* CO<sub>2</sub>/Si-terminated Mo<sub>3</sub>Si(110) with an O precoverage of 17.0 nm⁻², surface cell area 1.35 nm²: RPBE//rev-vdW-DF2 (remark: the same calculation in rev-vdW-DF2 missed its lab check on clean surfaces; the surface itself rearranges; the layer rearranges into a lower form than its reference; an adsorbed state may be short-lived; the layer has a lower arrangement that the search missed; the search may have missed a lower arrangement of the layer; may include a further rebuilding of the surface) binding energy to the surface (negative if bound) 0.08 eV
* amorphous indium-gallium oxide (1:1 In:Ga), Ga atom (bonded to 4 O at 1.83 to 1.88 Å) (the higher in coupling of 2 such), pristine structure from quench run 6: r2SCAN with semicore states (remark: such values missed their lab check; a learned potential made the glass) ⁷¹Ga NMR quadrupolar coupling parameter C_Q 28.6 MHz
* Bi diffusion along the coincidence interface of Cu(111) with bcc Ta(110), commensurate 14:10 supercell, rotated 10.2°, with Ta strained 3.1%/-2.7%: DFT-PBEsol (remark: the same calculation in r2SCAN missed its lab check; an idealized interface) excess energy of Bi on a substitutional site over the most favorable Bi configuration there 0.00 eV, excess energy of the Bi_Cu–V_Cu defect complex over the most favorable Bi state there 0.06 eV
* α-cristobalite SiO2(101) with 4.9 single silanols per nm², etch step (*CH2)2(*O)SiF + H(g) → (*CH2)2SiF• + *OH (H• breaking the Si-O back bond, from the O side; CH2 in place of two of the site's O neighbours), 1.63 nm² cell: RPBE//r2SCAN+rVV10 (remark: r2SCAN+rVV10 missed its lab check on barriers; a lower path may exist; semilocal DFT tends to lower or remove radicals' barriers) E(TS) − E(adsorbed reactants) 1.67 eV, transition-state energy relative to the separated reactants 1.70 eV, reverse activation energy 0.48 eV
* amorphous Ga-Zn oxide (Ga:Zn = 5:1), mean spectrum of 8 random O atoms, defect-free, quenched sample 7, 1 eV broadening, energy scale calibrated to ZnO's measured peak: LAK with a full core hole on r2SCAN geometries (remark: such values missed their lab check; a learned potential made the glass) oxygen K-edge XAS onset (0.25 Mb cross-section threshold) 532.59 eV, absorption-weighted mean photon energy ⟨E⟩ at the O K edge from 528 to 548 eV 538.98 eV, O K-edge NEXAFS peak position (1st of 2) 535.0 eV, position of the 2nd of 2 oxygen K-edge absorption peaks 538.0 eV
* bare monoclinic ZrO2(-111), Cl atom (in ClOS; bonded to S, and to Zr of the surface) of reacted SOCl2 (split into ClOS (on O and Zr) and Cl (on Zr)), coverage 0.75 per nm²: r2SCAN ΔSCF on r2SCAN+rVV10 geometries (remark: its lab check passed, but had no case like this; other products may be lower) binding energy E<sub>b</sub> of the chlorine 2p3/2 level with respect to the vacuum level of the surface without adsorbates (calibrated to one measured line) 203.93 eV
* the reaction Mo((CH3)3CN)2Cl2* → Mo((CH3)3CN)Cl2* + (CH3)3CN* on Mo(110) precovered with 11.4 O per nm², 1.75 nm² cell: harmonic transition-state theory on r2SCAN+rVV10//rev-vdW-DF2 (remark: the same calculation in rev-vdW-DF2 missed its lab check on clean surfaces' barriers; the layer rearranges into a higher form than its reference, and a lower one may exist; it may split as it lands; the layer has a lower arrangement that the search missed; may be too fast, as any rise to the separated fragments isn't counted) log₁₀ of the forward rate constant k<sub>f</sub> (s⁻¹) at 200 °C 2.0, log₁₀ of the forward rate constant k<sub>f</sub> (s⁻¹) at 300 °C 4.0, log₁₀ of the forward rate constant k<sub>f</sub> (s⁻¹) at 400 °C 5.5
* tantalum disilicide [P6<sub>2</sub>22], V_Si–S complex: RPBE on rescaled r2SCAN geometries (remark: not checked against measurements) common logarithm of the vacancy content per matrix atom that puts half of the S in S–vacancy complexes at 100 °C -78.5, common logarithm of the vacancy content per matrix atom that puts half of the S in S–vacancy complexes at 400 °C -43.5, common logarithm of the vacancy content per matrix atom that puts half of the S in S–vacancy complexes at 800 °C -27.2
* Al7BN8 [Cm], interstitial Mn, an ordered alloy: DFT (r2SCAN) (remark: a lower state may be missing) local magnetic moment on the Mn atom in charge state +3, within its PAW sphere 3.48 μB, local magnetic moment on the Mn atom in charge state +2, within its PAW sphere 4.15 μB, local magnetic moment on the Mn atom in charge state +1, within its PAW sphere 3.49 μB, local magnetic moment on the Mn atom in charge state -1, within its PAW sphere 2.54 μB
* isolated hafnium adatom on the clean (0001) face of alpha-phase Al<sub>2</sub>O<sub>3</sub>: rev-vdW-DF2 (remark: the same calculation in r2SCAN+rVV10 missed its lab check on barriers; the adatom is metastable, as it's lower once it enters or rearranges the surface; it may sink or react before it hops; assumes that the spin changes freely along the path) lowest hopping diffusion barrier 1.488 eV
* Al at the Σ7 (0001) twist grain boundary in hcp Ru, substituting for Ru, 2.26 solute atoms per nm²: PBEsol + Landauer transport (remark: the same calculation in r2SCAN missed its lab check on pure metals' clean boundaries; may not be converged) impurity-induced excess boundary resistance (resistance × area) 0.17 fΩ m², specific resistance (resistance × area) 0.795 fΩ m², mean reflection coefficient for electrons 57.1 %, area-normalised Landauer conductance, G/A 0.7185 ×10¹⁵ S/m²
* clean RuO<sub>2</sub>(110), ordered monolayer of the carboxylic acid C13H26O2 (R-COOH → RCOO* + H*, R = dodecyl, H* on a surface anion), areal density 2.55 nm⁻², 1-molecule supercell: rev-vdW-DF2 (remark: this kind of calculation missed its lab check; r2SCAN+rVV10's magnetism here may be an artefact; without spin, though the layer may be magnetic) height of the monolayer's topmost atom above that of the uncoated surface, excluding hydrogen atoms 8.7 Å
* 2H-aluminum nitride, point defect Mn<sub>Al</sub>, charge +1, spin 3/2, about Cs symmetry, nucleus: N with 1 Mn at 1.87 Å and 3 Al at 1.93 to 1.95 Å, 1.87 Å from the atom with the most spin, mean of 2 alike: r2SCAN on HSE06 geometries ¹⁴N nuclear quadrupole coupling constant 2.01 MHz, atomic spin population (Voronoi partitioning) -0.024 electrons
* AlSb [F-43m], Pt on Al's site: hybrid DFT (HSE06) (remark: spin-orbit coupling matters here, and is left out; less sure for a partly filled d or f shell) (+/0) charge transition level above the VBM 0.27 eV, (+/0) charge transition level below the CBM 1.49 eV, (0/−) charge transition level above the VBM 0.67 eV, (0/−) charge transition level below the CBM 1.09 eV, (−/2−) charge transition level above the VBM 1.23 eV, (−/2−) charge transition level below the CBM 0.53 eV
* Al4Sb3As [P-43m], Ru on Al's site, an ordered alloy: DD-RSH-CAM (remark: spin-orbit coupling matters here, and is left out; less sure for a partly filled d or f shell) (+/0) charge transition level above the VBM 0.35 eV, (+/0) charge transition level below the CBM 1.12 eV, (0/−) charge transition level above the VBM 0.98 eV, (0/−) charge transition level below the CBM 0.50 eV
* a single Hf adatom at an A step (with a square microfacet) of Rh(111): r2SCAN+rVV10 (remark: this method missed its lab check on metal adatoms; the slab's magnetism may be an artefact) E<sub>ads</sub> at the step foot (vs. free atom, negative = bound) -9.102 eV
* cleavage of the Al–O bond by aqueous HF2⁻ in the AlCl2(H2O)-OAl(OH)2(H2O) cluster model of Al2O3, 3 added explicit waters, c(etchant) = 1 mol/L, via initial addition of the new group to the metal: ωB97M-V/SMD//B3LYP-D4 (remark: this method missed its lab check; includes the metal's uptake of water; the metal may hold too few waters; forms with a further bridge, which can be much lower, were left out) E<sub>el</sub>(reactant complex) − E<sub>el</sub>(separated reactants) -115.8 kJ mol⁻¹, electronic energy of TS1 (Al–F bond formation and H transfer) relative to the separated reactants -97.6 kJ mol⁻¹, electronic energy of the first intermediate (bond intact, new non-water ligand on the metal) relative to the separated reactants -163.5 kJ mol⁻¹, ΔE<sub>el</sub> of the second saddle point vs. separated reactants, Al-F forms and H transfer -110.7 kJ mol⁻¹, electronic energy of the second intermediate (bond intact, new non-water ligand on the metal) relative to separated reactants -181.6 kJ mol⁻¹, electronic energy of the third saddle point (Al-O breaking) relative to the separated-reactant limit -128.9 kJ mol⁻¹
* product complex (PC) for the ligand exchange Ti(CH<sub>3</sub>)<sub>3</sub>F(g) + Al(CH<sub>3</sub>)<sub>3</sub>(g) → Ti(CH<sub>3</sub>)<sub>4</sub>(g) + Al(CH<sub>3</sub>)<sub>2</sub>F(g), spin singlet: PW6B95-D3(BJ)//ωB97X-D3(BJ) (remark: not checked against measurements) ΔH(298 K) relative to separated reactants -62.0 kJ mol⁻¹
* Ni2Si [Pnma], Ag on Ni's site, the lowest of the inequivalent sites, rich limits set by the pure elements or spontaneous vacancies, ignoring other compounds: PBEsol on r2SCAN geometries (remark: not checked against measurements) solution energy of Ag under Ni-rich conditions, relative to bulk Ag 1.95 eV, solution energy of Ag under Si-rich conditions, relative to bulk Ag 1.01 eV
* the reaction Al(N(CH3)2)2* → Al(N(CH3)2)* + N(CH3)2* on Al/Ru-terminated RuAl(110): rev-vdW-DF2 (remark: this method missed its lab check) E<sub>a</sub> from the adsorbed reactant 0.56 eV
* amorphous indium-zinc oxide (5:1 In:Zn), O atom (bonded to 4 In; 3.57 Å from the defect) at interstitial H (charge -1; as a hydroxyl; nearest metals Zn at 2.4 Å, In at 2.6 Å, In at 2.9 Å, In at 3.0 Å and In at 3.0 Å): HSE06 on r2SCAN geometries (remark: such values missed their lab check; a learned potential made the glass; the structure isn't a minimum in HSE06; it may ionize in a larger cell; metals trap two of the electrons, and in HSE06 such forms are almost never as stable as charge +1; includes a lasting rearrangement of the glass) NQCC C_Q for ¹⁷O -2.05 MHz
* H<sub>2</sub>O* → OH* + H* on Cp-precovered Ir(211) (1.6 Cp/nm²), surface cell area 1.82 nm²: RPBE//rev-vdW-DF2 (remark: not checked against measurements) ΔE of reaction with adsorbates at infinite separation -0.65 eV
* amorphous indium-zinc oxide (2:1 In:Zn), O atom (bonded to 3 In and 1 Zn; 3.25 Å from the defect) at interstitial H (charge -1; as a hydroxyl; nearest metals Zn at 2.3 Å, Zn at 2.4 Å, Zn at 2.7 Å, In at 2.7 Å and In at 3.0 Å): DFT (r2SCAN) (remark: not checked against measurements; a learned potential made the glass; it may ionize in a larger cell; metals trap two of the electrons, and in HSE06 such forms are almost never as stable as charge +1; without the cell's charged background, about 0.2 eV higher per unit of positive charge; with the core hole its sign may differ) initial-state O 1s core-level binding energy shift relative to the O average in the defect-free film 0.42 eV, initial-state O 1s core-level binding energy shift relative to the same atom in the defect-free structure -0.03 eV
* GaAlAs<sub>2</sub> (space group P-4m2) with 6.25% of the As atoms replaced by Te (1.4×10²¹ cm⁻³), periodically doped ordered alloy, neutral impurities, r2SCAN cell parameters from before doping: DFT (r2SCAN) (remark: not checked against measurements) spin-orbit correction to the Fermi energy measured from the conduction band minimum of the undoped host with rigid bands at the same electron density -0.001 eV
* hexagonal gallium nitride, Li<sub>i</sub>-Mn<sub>Ga</sub> associate, charge 0, spin 5/2, about Cs symmetry, nucleus: Ga with 4 N at 1.90 to 2.02 Å and 1 Li at 2.33 Å, 3.42 Å from the atom with the most spin, mean of 2 alike: PBEsol on HSE06 geometries (remark: the isotropic part lacks core polarization) A<sub>iso</sub>(⁶⁹Ga) 18.0 MHz, ⁶⁹Ga anisotropic hyperfine parameter b (A∥ = a + 2b) 0.76 MHz
* hydroxylated rutile SnO<sub>2</sub>(110) with 4.7 terminal and 4.7 bridging OH per nm², F atom (in F5W; bonded to W) of the adsorbed product of the step O-H* + WF6 → O-WF5* + HF, adsorbate coverage of 0.78 per nm²: r2SCAN ΔSCF on r2SCAN+rVV10 geometries (remark: not checked against measurements; the product may have lower forms) F 1s CLS in the initial-state approximation, relative to F bonded to W in isolated WF<sub>6</sub> molecules -2.02 eV
* amorphous indium-gallium oxide (1:2 In:Ga), O atom (neighbours Ga at 1.81 Å (which has 4 O), Ga at 1.95 Å (5 O), In at 2.22 Å (6 O); 2.66 Å from the defect) at an O vacancy (charge 0; the missing O was bonded to 1 In and 3 Ga; nearest metals Ga at 1.6 Å, Ga at 1.7 Å, Ga at 2.3 Å, In at 2.7 Å and Ga at 3.2 Å), smeared by 1 eV, energy axis anchored to the peak position measured for ZnO: r2SCAN with a full core hole (remark: not checked against measurements; a learned potential made the glass) O K-edge XANES peak height (absolute cross section, peak 1 of 5) 0.83 Mb, O K-edge XAS peak cross-section (peak 2 of 5) 0.83 Mb, O K-edge absorption cross section at the 3rd of 5 peaks 0.87 Mb, O K-edge absorption cross section at the 4th of 5 peaks 0.67 Mb, O K-edge absorption cross section at the 5th of 5 peaks 0.40 Mb
* a Ge dangling bond (backed by two Si and one Ge) near the interface of SiO2 on relaxed Si0.75Ge0.25(001), 0.9 Å into the Si0.75Ge0.25 from interface 1, total charge 0, reaction: Ge• + HCl → Ge-Cl + H: DFT (r2SCAN) (remark: one path at one site in one model; the released atom ends up bonded, not free; an end point may not be fully relaxed; more than one step, with one saddle converged; the path dips below its start; the path dips below its end; the products have a lower arrangement; only H's modes are counted; not checked against measurements) ZPE correction to E<sub>a</sub>,fwd with ordinary hydrogen (protium) -0.105 eV, zero-point correction to the forward migration or reaction barrier for ²H -0.074 eV, zero-point energy correction to the reverse barrier for hydrogen -0.049 eV, zero-point vibrational energy correction to the reverse activation barrier, deuterium isotope -0.035 eV, ZPE correction to the reaction energy (H) -0.056 eV, ΔZPE of reaction for D -0.040 eV
* LuAlSi [Cmcm]: hybrid DFT (HSE06) (remark: not checked against measurements) ρ₀λ product along a (constant mean free path approximation) 12.5 ×10⁻¹⁶ Ω m², ρ₀λ product along b (constant mean free path approximation) 30.0 ×10⁻¹⁶ Ω m², product of bulk resistivity and electron mean free path for current along c, with constant mean free path 21.1 ×10⁻¹⁶ Ω m², (ρ₀λ)_avg, average over transport directions, constant mean free path 18.7 ×10⁻¹⁶ Ω m²
* low-density non-crystalline InGaZnO<sub>4</sub> (mass density 5.24 g/cm³), O atom (neighbours Zn at 2.03 Å (which has 4 O), Ga at 2.13 Å (5 O), In at 2.23 Å (6 O), In at 2.29 Å (6 O)), pristine, quenched model 5, 1 eV broadening, energies calibrated against the measured ZnO peak: r2SCAN with half a core hole (remark: not checked against measurements; a learned potential made the glass) O K-edge XANES peak height (absolute cross section, peak 1 of 3) 1.22 Mb, O K-edge XAS peak cross-section (peak 2 of 3) 1.03 Mb, O K-edge absorption cross section at the 3rd of 3 peaks 0.97 Mb
* near-interface Ge DB (three O back bonds) in nitrided GeO<sub>2</sub> on Ge(001), 5.1 Å into the amorphous GeO2 from interface 1, total charge 0, reaction: Ge• + HF → Ge-F + H: LC-ωPBE (remark: one path at one site in one model; the released atom ends up bonded, not free; an end point may not be fully relaxed; the path dips below its end; not checked against measurements) E<sub>FS</sub> − E<sub>IS</sub> -0.15 eV
* additional O atom in a-Ru<sub>46</sub>W<sub>28</sub>N<sub>26</sub>, cell-averaged, most favourable site 50 % filled, coexisting with ideal triplet O<sub>2</sub> gas: RPBE on rescaled r2SCAN geometries (remark: not checked against measurements; a site's energy may be too low, if the glass itself settled; a most stable site has a host atom moved to another place, and a lower one may have been missed; the glass itself settled at a site, which makes this unsure; a learned potential made the glass) log₁₀(P<sub>gas</sub>/1 bar) at T = 25 °C -48.5, log₁₀(P<sub>gas</sub>/1 bar) at T = 100 °C -36.8, log₁₀(P<sub>gas</sub>/1 bar) at T = 400 °C -16.2